Simulation summary

PBEsol+D3(BJ) gives the wurtzite AlSb(11-20) surface in No. 186 (film thickness 6.5 Å) a calculated minimum direct band gap of 0.950 eV. Measurements on bulk AlSb (F-43m) find a smallest direct gap of 2.27 eV (300 K).
PBEsol gives the Cd3ZnSe4(010) surface in No. 8 (film thickness 6.3 Å) a calculated minimum direct band gap of 1.821 eV.